First-principles data

Compound; Case; Functional; Remark; Result
Ru(0001), with a quarter layer of O in hcp hollows (2×2); "Cl atom (in Cl4Si2; bonded to Si, and to Ru of the surface; Cl-Si 2.21 Å, Cl-surface Ru 2.53 Å) of reacted Si2Cl6 (split into Cl4Si2 (on O and Ru) and 2 × Cl (on Ru)), coverage 0.99 per nm²"; r2SCAN ΔSCF on r2SCAN+rVV10 geometries; "not checked against measurements; other products may be lower"; "Cl 2p3/2 binding energy shift relative to Cl bonded to Si in gas-phase Si₂Cl₆ (work function of the adsorbate-free surface added) -2.40 eV; initial-state term of ΔEB(Cl 2p3/2) relative to Cl attached to Si in Si₂Cl₆ gas, after adding the work function Φ of the adsorbate-free surface 0.32 eV; final-state component ΔE_final of the Cl 2p3/2 shift from Cl bonded to Si in Si₂Cl₆ gas, after addition of the work function of the surface without adsorbate -2.72 eV"
clean (0001) surface of hexagonal La₂O₃; "Cl atom (in Cl3Hf; bonded to Hf, and to La of the surface) of the adsorbed product of the step HfCl4 → HfCl3* + Cl*, coverage 0.83 per nm²"; PBEsol ΔSCF on r2SCAN+rVV10 geometries; "not checked against measurements; the product may have lower forms; a little less sure, as it converged slowly"; Cl 2p3/2 core-electron binding energy shift (ΔCEBE) relative to Cl bound to Hf in an isolated HfCl₄ molecule -2.75 eV
(0001)-oriented α-Al₂O₃ with its surface hydroxylated to 15.3 bridging OH per nm²; "Cl atom (in AlClHO; bonded to Al; accepting an H bond from O) of the adsorbed product of the step O-AlCl2* + H2O → O-AlCl(OH)* + HCl (earlier: AlCl3 monomer binds at O-H and loses Cl as HCl), coverage 0.73 per nm²"; HSE06 ΔSCF on r2SCAN+rVV10 geometries; "not checked against measurements; the product may have lower forms"; Cl 2p3/2 core-electron binding energy shift (ΔCEBE) relative to Cl bound to Al in an isolated AlCl₃ molecule -4.05 eV
Ir(111), with a quarter layer of O in fcc hollows (2×2); Cl atom (bonded to 2 Ir of the surface) of reacted SiCl4 (split into Cl3Si (on Ir and O) and Cl (on Ir)), coverage 0.98 per nm²; PBEsol ΔSCF on r2SCAN+rVV10 geometries; "not checked against measurements; other products may be lower"; Cl 2p3/2 binding energy shift relative to Cl bonded to Si in gas-phase SiCl₄ (work function of the adsorbate-free surface added) -2.72 eV
OH-terminated α-quartz SiO₂(0001) with 9.7 OH nm⁻² as geminal silanols; "Cl atom (in Cl3Hf; bonded to Hf; one of 3 alike) of the adsorbed product of the step O-H* + HfCl4 → O-HfCl3* + HCl, coverage 0.70 per nm²"; r2SCAN ΔSCF on r2SCAN+rVV10 geometries; "not checked against measurements; the product may have lower forms"; "Cl 2p3/2 core-electron binding energy shift (ΔCEBE) relative to Cl bound to Hf in an isolated HfCl₄ molecule -1.31 eV; initial-state contribution to the Cl 2p3/2 core-level shift relative to Cl bonded to Hf in gas-phase HfCl₄ -0.63 eV; final-state contribution to the Cl 2p3/2 core-level shift relative to Cl bonded to Hf in gas-phase HfCl₄ -0.68 eV"
bare, distorted (100) surface of cubic TaN; Cl atom (bonded to Ta of the surface) of reacted SiH2Cl2 (split into ClH2Si (on Ta) and Cl (on Ta)), coverage 0.65 per nm²; PBEsol ΔSCF on r2SCAN+rVV10 geometries; "not checked against measurements; the thin slab distorts; the surface is metastable, as it has a lower form; the slab is probably too thin, so it may be 0.4 eV off; other products may be lower"; Cl 2p3/2 binding energy shift relative to Cl bonded to Si in gas-phase SiH₂Cl₂ (work function of the adsorbate-free surface added) -4.55 eV
surface-hydroxylated m-HfO₂(1̄11) (2.3 OH_t and 2.3 OH_br per nm²); "Cl atom (bonded to Si, and to Hf of the surface; Cl-Si 2.14 Å, Cl-surface Hf 2.99 Å) of intact adsorbed SiCl4, coverage 0.76 per nm²"; r2SCAN ΔSCF on r2SCAN+rVV10 geometries; "not checked against measurements; at best metastable, as a reacted form is lower"; "Cl 2p3/2 core-electron binding energy shift (ΔCEBE) relative to Cl bound to Si in an isolated SiCl₄ molecule -1.79 eV; initial-state contribution to the Cl 2p3/2 core-level shift relative to Cl bonded to Si in gas-phase SiCl₄ -0.34 eV; final-state contribution to the Cl 2p3/2 core-level shift relative to Cl bonded to Si in gas-phase SiCl₄ -1.45 eV"
(2×1)-reconstructed Si(100) surface with each dimer atom capped by one F; Cl atom (bonded to Si of the surface) of reacted ZrCl4 (split into Cl3FZr (with F from the slab, on F) and Cl (on Si)), coverage 0.85 per nm²; r2SCAN ΔSCF on r2SCAN+rVV10 geometries; "not checked against measurements; other products may be lower"; "Cl 2p3/2 core-electron binding energy shift (ΔCEBE) relative to Cl bound to Zr in an isolated ZrCl₄ molecule -0.91 eV; initial-state contribution to the Cl 2p3/2 core-level shift relative to Cl bonded to Zr in gas-phase ZrCl₄ 0.74 eV; final-state contribution to the Cl 2p3/2 core-level shift relative to Cl bonded to Zr in gas-phase ZrCl₄ -1.65 eV"
bare Rh(111); "Cl atom (bonded to 3 Rh of the surface; one of 2 alike) of reacted InCl3 (split into ClIn (on Rh) and 2 × Cl (on Rh)), coverage 1.01 per nm²"; r2SCAN ΔSCF on r2SCAN+rVV10 geometries; "not checked against measurements; other products may be lower"; "Cl 2p3/2 binding energy shift relative to Cl bonded to In in gas-phase InCl₃ (work function of the adsorbate-free surface added) -2.16 eV; initial-state term of ΔEB(Cl 2p3/2) relative to Cl attached to In in InCl₃ gas, after adding the work function Φ of the adsorbate-free surface 1.06 eV; final-state component ΔE_final of the Cl 2p3/2 shift from Cl bonded to In in InCl₃ gas, after addition of the work function of the surface without adsorbate -3.22 eV"
non-crystalline InGaZnO₄ carrying 6.9 OH per nm² of surface; "Cl atom (bonded to Si; accepting 2 H bonds from O; one of 2 alike) of intact adsorbed Si2Cl6, coverage 0.86 per nm²"; PBEsol ΔSCF on r2SCAN+rVV10 geometries; "not checked against measurements; one small patch, and a learned potential made the glass; the surface is metastable, as it has a lower form; at best metastable, as a reacted form is lower; a bond of the surface opens"; Cl 2p3/2 core-electron binding energy shift (ΔCEBE) relative to Cl bound to Si in an isolated Si₂Cl₆ molecule -3.05 eV
adsorbate-free Cu (111) facet; Cl atom (bonded to Hf, and to Cu of the surface) of intact adsorbed HfCp2Cl2, coverage 1.14 per nm²; PBEsol ΔSCF on r2SCAN+rVV10 geometries; not checked against measurements; core-level Cl 2p3/2 binding-energy shift (relative to Cl bonded to Hf in gaseous HfCp2Cl2, after adding the adsorbate-free surface's work function) -0.48 eV
clean (100)-oriented TiN surface; Cl atom (bonded to Al, and to Ti of the surface) of intact adsorbed AlMe2Cl, coverage 0.86 per nm²; r2SCAN ΔSCF on r2SCAN+rVV10 geometries; "not checked against measurements; the hole is probably overscreened in this small cell"; "core-level Cl 2p3/2 binding-energy shift (relative to Cl bonded to Al in gaseous AlMe2Cl, after adding the adsorbate-free surface's work function) -2.61 eV; final-state (screening) part of the Cl 2p3/2 shift (relative to Cl bonded to Al in gaseous AlMe2Cl, after adding the adsorbate-free surface's work function) -2.18 eV"